First-principles data

Mg2AgAu4Sn (R-3m)
functional: r²SCAN
plasma frequency: 7.02 eV
rms Fermi velocity: 11.4 ×10⁵ m/s
resistivity times mean free path: 11.8 ×10⁻¹⁶ Ω m²
lowest plasma frequency: 6.78 eV
highest plasma frequency: 7.14 eV
resistivity times mean free path along best axis: 11.4 ×10⁻¹⁶ Ω m²

Co<sub>12</sub>Tm<sub>2</sub>P<sub>7</sub> (P-6)
functional: r²SCAN
plasma frequency: 1.37 eV
rms Fermi velocity: 1.46 ×10⁵ m/s
resistivity times mean free path: 41.2 ×10⁻¹⁶ Ω m²
lowest plasma frequency: 1.07 eV
highest plasma frequency: 1.82 eV
resistivity times mean free path along best axis: 22.4 ×10⁻¹⁶ Ω m²

Ni6SiB2 (Immm)
functional: r²SCAN
plasma frequency: 2.98 eV
rms Fermi velocity: 2.37 ×10⁵ m/s
resistivity times mean free path: 14.8 ×10⁻¹⁶ Ω m²
lowest plasma frequency: 2.77 eV
highest plasma frequency: 3.18 eV
resistivity times mean free path along best axis: 13.4 ×10⁻¹⁶ Ω m²

Al<sub>4</sub>GaMo (P6<sub>3</sub>22)
functional: r²SCAN
plasma frequency: 3.77 eV
rms Fermi velocity: 7.47 ×10⁵ m/s
resistivity times mean free path: 26.4 ×10⁻¹⁶ Ω m²
lowest plasma frequency: 3.62 eV
highest plasma frequency: 3.84 eV
resistivity times mean free path along best axis: 24.8 ×10⁻¹⁶ Ω m²

Ni8ZnSn2 (Immm)
functional: r²SCAN
plasma frequency: 4.01 eV
rms Fermi velocity: 2.94 ×10⁵ m/s
resistivity times mean free path: 11.7 ×10⁻¹⁶ Ω m²
lowest plasma frequency: 3.70 eV
highest plasma frequency: 4.25 eV
resistivity times mean free path along best axis: 11.3 ×10⁻¹⁶ Ω m²

Sc<sub>3</sub>Y<sub>2</sub>Sb<sub>2</sub> (C2/m)
functional: r2SCAN+rVV10
plasma frequency: 1.59 eV
rms Fermi velocity: 2.15 ×10⁵ m/s
resistivity times mean free path: 44.7 ×10⁻¹⁶ Ω m²
lowest plasma frequency: 0.86 eV
highest plasma frequency: 2.24 eV
resistivity times mean free path along best axis: 23.6 ×10⁻¹⁶ Ω m²

La8Rh5Ir (I-4)
functional: r²SCAN
plasma frequency: 2.24 eV
rms Fermi velocity: 2.45 ×10⁵ m/s
resistivity times mean free path: 27.2 ×10⁻¹⁶ Ω m²
lowest plasma frequency: 2.21 eV
highest plasma frequency: 2.29 eV
resistivity times mean free path along best axis: 26.0 ×10⁻¹⁶ Ω m²

Zn<sub>3</sub>AgPd<sub>4</sub>La<sub>2</sub> (P-4m2)
functional: r²SCAN
plasma frequency: 4.20 eV
rms Fermi velocity: 5.41 ×10⁵ m/s
resistivity times mean free path: 16.5 ×10⁻¹⁶ Ω m²
lowest plasma frequency: 4.13 eV
highest plasma frequency: 4.32 eV
resistivity times mean free path along best axis: 15.4 ×10⁻¹⁶ Ω m²

InRh<sub>2</sub>Mg<sub>8</sub> (C2/m)
functional: r²SCAN
plasma frequency: 4.63 eV
rms Fermi velocity: 7.56 ×10⁵ m/s
resistivity times mean free path: 18.1 ×10⁻¹⁶ Ω m²
lowest plasma frequency: 4.15 eV
highest plasma frequency: 5.02 eV
resistivity times mean free path along best axis: 16.1 ×10⁻¹⁶ Ω m²

Mo<sub>2</sub>V<sub>3</sub>Nb<sub>2</sub> (R-3m)
functional: r²SCAN
plasma frequency: 3.97 eV
rms Fermi velocity: 3.10 ×10⁵ m/s
resistivity times mean free path: 10.9 ×10⁻¹⁶ Ω m²
lowest plasma frequency: 3.93 eV
highest plasma frequency: 4.05 eV
resistivity times mean free path along best axis: 10.6 ×10⁻¹⁶ Ω m²

Au<sub>6</sub>Sr<sub>2</sub>Ba (P6/mmm)
functional: r²SCAN
plasma frequency: 4.71 eV
rms Fermi velocity: 8.80 ×10⁵ m/s
resistivity times mean free path: 20.3 ×10⁻¹⁶ Ω m²
lowest plasma frequency: 3.41 eV
highest plasma frequency: 5.24 eV
resistivity times mean free path along best axis: 17.0 ×10⁻¹⁶ Ω m²

MnTbSi (P4/nmm)
functional: r²SCAN
plasma frequency: 1.03 eV
rms Fermi velocity: 1.40 ×10⁵ m/s
resistivity times mean free path: 70.3 ×10⁻¹⁶ Ω m²
lowest plasma frequency: 0.96 eV
highest plasma frequency: 1.16 eV
resistivity times mean free path along best axis: 57.4 ×10⁻¹⁶ Ω m²